Simulation summary

compound; symmetry; case; method; remark; ionization potential (IP) [eV]; expt.
Te2GeO6 (010) surface; P2_1/c; 13.7 Å thick; HSE06@PBE; -; 7.85; -
KO3Br (11-20) surface; R3m; 9.1 Å thick; SCAN; -; 6.89; -
NaCl-type BaTe (110) surface; -; 14.7 Å thick; DFT (PBE); -; 3.55; BaTe (cubic, Fm-3m): ionisation energy = 4.8 eV (298 K, photoelectric threshold)
Ba2SnPbO6; -; (100)-oriented film, roughly 9 angstroms thick; DFT (PBEsol); -; 5.93; -
Zn2SeTe (11-20) surface; P3m1; 4.1 Å thick; HSE06 hybrid DFT; -; 6.35; -
trigonal Te (0001) surface; P3_121; 6.0 Å thick; DFT (PBEsol); -; 5.58; Te (P3121): ionisation energy = 4.9 eV (sum of gap and electron affinity)
Bi2Te2Se; R3m; sheet, 2 layers; HSE06@PBE; doubtful; 4.97; -
Sr4As2O (100) surface; I4/mmm; 9.6 Å thick; DFT (PBEsol); -; 2.61; -
KAlF4 (100) surface; I-4m2; 7.3 Å thick; HSE06@PBE; -; 10.93; -
ZrSSe; C2/m; 2D slab, 1-layer slab; DFT-LDA; -; 6.09; -
Mo3TlTe3 (0001) surface; P6_3/m; 9.1 Å thick; DFT (PBEsol); -; 4.54; -
Cr3AlO4Cl4; -; neutral O vacancy (next to 4 Cr) in a sheet, 24-atom cell; DFT-LDA; doubtful; 5.60; -
Ga2TeSe; Cm; 2D slab, 2 layers thick; DFT-LDA; doubtful; 5.25; -
wurtzite AlN; P63mc; (10-10) surface, 16.2 Å film; PBE+D3; -; 5.61; AlN (P63mc): ionisation energy = 9.5 eV (air-exposed epitaxial film, unchanged after sputter and anneal, synchrotron ARUPS)
Ga8Se5TeS2; -; sheet; DFT (PBEsol); doubtful; 5.50; -
AlInO3 (10-10) surface; P6_3/mmc; 11.3 Å thick; r2SCAN meta-GGA; -; 5.74; -
Hg4ZnSe5 (11-20) surface; R3m; 4.3 Å thick; DFT (PBEsol); -; 5.41; -
BPS4 (100) surface; I-4; 7.9 Å thick; DFT-LDA; -; 5.34; -
scheelite LaNbO4 (001) surface; -; 8.6 Å thick; DFT (PBEsol); -; 6.88; -
GaAlN2; Pmc21; (010) surface, 5.4 Å film; PBE0@PBE; -; 7.06; -
InGa2Al2As5 (11-20) surface; R3m; 4.1 Å thick; DFT (PBEsol); -; 5.39; -
Ga6Te3Se2S; -; 2D slab; DFT (PBEsol); doubtful; 5.40; -
MgZnO2 (11-20) surface; P-6m2; 7.0 Å thick; DFT (PBE); -; 4.89; -
AlGa3TeSeS2; -; sheet; r2SCAN meta-GGA; -; 5.36; -
cubic InP (110) surface; F-43m; 18.7 Å thick; PBE+D4; -; 5.29; ionisation energy = 5.77 eV (single crystal, (110) face, 1x1 surface)
Al2SeS; R3m; 2D slab, 1-layer slab; MS2; -; 6.36; -
Sn3Te2; P21/m; (010) surface, 6.0 Å film; DFT (PBE); -; 4.28; -
SnZrF6; P2/c; 2D slab, 1-layer slab; PBE0@PBE; -; 8.13; -
Ga3AlAs3Sb (010) surface; Cm; 10.2 Å thick; HSE06@PBE; -; 5.22; -
GeSiO4 (100) surface; P2_1; 4.3 Å thick; DFT-LDA; -; 8.64; -
CsTlP2S6; Imm2; (100) surface, 7.1 Å film; DFT (PBEsol); -; 5.66; -
Ge-I (111) surface; -; H-terminated 9.9 Å slab; DFT (PBE); -; 4.41; -